DFT results

[hybrid DFT (HSE06)] monoclinic Sc₂Ge₂Te₅ in Cm: calculated band gap = 1.16 eV
[DFT (LDA)] tetragonal YZnGa₃ in I4mm (remark: doubtful: it includes the strain energy of another functional's geometry): formation energy = -0.44 eV per atom
[PBEsol+DMFT] TiCoSi in P-62m, Mg substituting for Ti, 16.7% Mg: largest lasting moment of a d shell in the paramagnet = 0.160 μB, largest instantaneous moment of a d shell = 1.613 μB
[SevenNet-l3i5 (machine-learned potential)] cubic IrO₂ in Pa3̄, N_{O} defect, 1/16 substitution: substitution energy = 2.47 eV
[DFT (LDA)] AgBiSF2 in Cmcm, Sb substituting for S, 1 in 6: net spin moment of the cell = 1 μB, largest spin moment on one atom = 0.477 μB
[DFT (r2SCAN)] trigonal Y₃Ni₂AuIn₃ in P31m, neutral V_{Ni} defect, simulation box of 27 atoms: mean outward shift of the defect site's first shell of neighbours = 0.045 Å, largest shift of a host atom = 0.066 Å
[MACE-MPA-0 (machine-learned potential)] ScPtGa in P-6m2, Mg substituting for Sc, 1 in 12: substitution energy = 1.04 eV
[DFT (PBEsol)] GdTe₃, Br_{Te} defect (6-fold site) in a sheet, 1/24 substitution: density of states within about 0.4 eV of the Fermi level = 0.336 states/eV per atom, net spin moment of the cell = 55.49 μB, largest spin moment on one atom = 6.970 μB
[DFT (r2SCAN)] tetragonal Mg₆GaSn in P4/mmm, neutral V_{Mg} defect (next to 4 Ga and 8 Mg), simulation box of 32 atoms: density of states within about 0.4 eV of the Fermi level = 0.363 states/eV per atom
[DFT (PBEsol)] triclinic HgZnTe₂ in P1, neutral Znᵢ defect, 24-atom cell, chemical potentials of the pure elements: formation energy = 0.55 eV
[DFT (PBEsol)] Nb5In2 in C2/m, (001) surface, 14.7 Å film: work function = 3.93 eV
[vdW-DF3-opt2] BaSc2S3 in P-3m1, (11-20) surface, 3.8 Å film: work function = 2.65 eV
[DFT (r2SCAN)] monoclinic HgC₄N₂H₄Br₂ in C2/m, (100) slab, 17.9 Å thick layer: distance between the film's outermost nuclei = 16.58 Å, shortest distance between two atoms = 1.083 Å
[PBEsol+DMFT] Co4Ni in Immm, (001) surface, 12.2 Å film: largest lasting moment of a d shell in the paramagnet = 1.314 μB, largest instantaneous moment of a d shell = 1.787 μB, mass enhancement of the quasiparticles = 2.599
[DFT (r2SCAN)] cubic FrCdCl₃ in Pm3̄m, neutral V_{Fr} defect, 40-atom cell, chemical potentials of the pure elements: formation energy = 6.08 eV
[DFT (r2SCAN)] Cs2SrGe2Se4 in C2/m: hole mass (harmonic mean over directions) = 0.576 m_e
[DFT (LDA)] monoclinic Sc₈C₅ in C2/m, neutral V_{Sc} defect (site 3 of 3), simulation box of 26 atoms: density of states within about 0.4 eV of the Fermi level = 0.479 states/eV per atom
[HISS] WAl5 in P6322, Y substituting for W, 1 in 8: density of states within about 0.4 eV of the Fermi level = 0.175 states/eV per atom
[DFT (PBEsol)] orthorhombic Li₂MgCl₄ in Cmmm, Ca_{Mg} defect, 1/4 substitution: substitution energy = -1.22 eV
[DFT (r2SCAN)] gamma-MoC in P-6m2, Zn substituting for Mo, 1 in 18: density of states within about 0.4 eV of the Fermi level = 0.271 states/eV per atom
[HSE12s] rhombohedral Ca₂BiSb in R3m, neutral V_{Ca} defect (site 2 of 2), simulation box of 32 atoms: density of states within about 0.4 eV of the Fermi level = 0.204 states/eV per atom
[r2SCAN+SOC] WMoSi2 in P4mm: volume = 14.0 Å³ per atom
[hybrid DFT (HSE06)] SnSi3 in Cm, neutral Sn vacancy, 40-atom cell, Sn-rich (remark: doubtful: it includes the strain energy of another functional's geometry): formation energy = 2.64 eV
[DFT (PBEsol)] hexagonal Na₃TeH in P6₃/mmc, I_{Te} defect, 1/6 substitution: substitution energy = 0.72 eV
[DFT (LDA)] monoclinic Ta₂Pd₄Au₃ in C2/m, (100) slab, 8.4 Å thick layer (remark: doubtful: it includes the strain energy of another functional's geometry): surface energy = 2.66 J/m²
[r2SCAN+D3(BJ)-ATM] monoclinic Ca₂AlBiO₆ in P2₁/c, (010) slab, 8.4 Å thick layer: surface energy = 1.56 J/m²
[MACE-MPA-0 (machine-learned potential)] Ga6NP2As3 in Pm, In substituting for Ga (site 6 of 6), 1 in 12: substitution energy = 0.71 eV
[DFT (r2SCAN)] monoclinic TiSn₃S₆Se₂ in C2: lattice constant a = 12.62 Å, lattice constant b = 7.396 Å, lattice constant c = 7.396 Å
[DFT (r2SCAN)] tetragonal CdHgZn₆Se₈ in P4̄2m, neutral Cdᵢ defect, simulation box of 32 atoms: largest shift of a host atom = 2.802 Å
[PBEsol+DMFT] Ag2Cr2SiS6 in C2/m, (010) surface, 10.2 Å film (remark: not the ground state): largest lasting moment of a d shell in the paramagnet = 3.165 μB, largest instantaneous moment of a d shell = 3.379 μB
[DFT (PBEsol)] K4MnCl6 in Im-3m, Br substituting for Cl, 1 in 18: substitution energy = 0.32 eV
[hybrid DFT (HSE06)] monoclinic SnPt₂S₂Se₄ in C2/m, neutral Sn_{Pt} defect, simulation box of 27 atoms: calculated widest gap near the Fermi level = 1.147 eV, calculated gap between filled and empty levels = 1.147 eV